Simulation summary

formula, symmetry, case, theory, result
ordered GaP0.25As0.5Sb0.25, #1, ordered P1 structure with 60% unlike-atom pairs, PBEsol, E − E(Cm ordering) -0.667 meV per atom
Cd2Se2SnTe, #156, -, r2SCAN, average DOS within approximately ±0.2 eV of the Fermi level 0.116 states/eV per atom